Simulation summary

## the reaction CH2CHCH2* → CH2CHCH* + H* on Ir(211)
RPBE//rev-vdW-DF2 results
remark: not checked against measurements
ΔE_rxn (species adsorbed separately): 0.06 eV

## clean Ru(0001), reaction [C2H3O2]* + RuCpEt(CO)2 → [C2H3O2]Ru(C5H5)Et(CO)* + CO (RuCpEt(CO)2 = dicarbonyl(cyclopentadienyl)(ethyl)ruthenium) at a full inhibitor layer of acetic acid (bound by AcOH → C2H3O2* + ½ H2; 7.6 per nm²), simulation cell cross-section 1.57 nm²
r2SCAN+rVV10 results
remark: an unconfirmed saddle
Ru–O distance of the forming or breaking bond in the activated complex: 2.64 Å
Ru–C distance of the forming or breaking bond in the activated complex: 2.66 Å

## a shorted capacitor of wurtzite Al0.67Sc0.33N (0001) between Ti-ended TiN(111) electrodes, 8 cation planes thick, ordered alloy with zigzag chains of the rarer cation, rock-salt TiN strained to fit the film, abrupt single-domain model, with 1/3 N removed for each outermost cation at its top interface, polarized toward the top interface
r2SCAN+rVV10 results
remark: not checked against measurements
bulk-averaged out-of-plane polar cation–anion offset Δz_bulk: 0.50 Å

## bare amorphous InGaZnO4, C atom (bonded to 3 H and N; one of 2 alike) of intact adsorbed SiMe3(NMe2), coverage 0.86 per nm²
PBEsol ΔSCF on r2SCAN+rVV10 geometries results
remark: its lab check passed, but had no case like this; one small patch, and a learned potential made the glass
C 1s XPS binding energy referred to the vacuum level of the surface before adsorption and calibrated to a single measured peak: 291.41 eV